{"formula": "near-interface interstitial H atom in the pseudomorphic Al0.25Ga0.75N-on-GaN(0001) stack", "case": "5.3 Å into the GaN from interface 1, the Ga face, (0001), of GaN against Al0.25Ga0.75N, bonded to 1 N at charge +1, bonded to 3 Ga at charge -1", "xc": "HSE06", "remark": "one site in one model; one charge is only metastable; this method missed its lab check; includes rebonding", "vertical charge transition level above the GaN VBM (charge 0 → +1) [eV]": 0.04, "Franck-Condon relaxation energy in charge state +1 after the vertical transition from 0 [eV]": 3.68, "configuration-coordinate difference ΔQ between the +1 and 0 charge states [amu^½ Å]": 7.4}
{"formula": "•Ga≡N3 defect near the interface of SiO2 on polar-face GaN", "case": "0.6 Å into the GaN from interface 1, the Ga face, (0001), of GaN against SiO2", "xc": "HSE06", "remark": "one site in one model; one charge is only metastable; this method failed its lab check on Si and SiC", "vertical charge transition level above the GaN VBM (charge -1 → 0) [eV]": 2.72, "Franck-Condon relaxation energy in charge state 0 after the vertical transition from -1 [eV]": 0.85, "configuration-coordinate difference ΔQ between the 0 and -1 charge states [amu^½ Å]": 2.9}
{"formula": "missing O atom near the interface of an Al2O3 film on GaN(0001)", "case": "4.7 Å into the amorphous Al2O3 from interface 2, the N face, (000-1), of GaN against Al2O3, at a site bonded to 3 Al", "xc": "HSE06", "remark": "one site in one model; this method missed its lab check; includes rebonding", "vertical charge transition level above the GaN VBM (charge +1 → 0) [eV]": 3.98, "Franck-Condon relaxation energy in charge state 0 after the vertical transition from +1 [eV]": 1.06, "vertical charge transition level above the GaN VBM (charge 0 → +1) [eV]": 1.32, "Franck-Condon relaxation energy in charge state +1 after the vertical transition from 0 [eV]": 1.60, "configuration-coordinate difference ΔQ between the +1 and 0 charge states [amu^½ Å]": 3.3}
{"formula": "•Ga≡N3 defect near the interface of Si3N4 on polar-face GaN", "case": "0.6 Å into the GaN from interface 1, the Ga face, (0001), of GaN against Si3N4", "xc": "HSE06", "remark": "one site in one model; this method failed its lab check on Si and SiC", "vertical charge transition level above the GaN VBM (charge 0 → -1) [eV]": 3.80, "Franck-Condon relaxation energy in charge state -1 after the vertical transition from 0 [eV]": 0.69, "vertical charge transition level above the GaN VBM (charge -1 → 0) [eV]": 2.24, "Franck-Condon relaxation energy in charge state 0 after the vertical transition from -1 [eV]": 0.87, "configuration-coordinate difference ΔQ between the 0 and -1 charge states [amu^½ Å]": 2.8}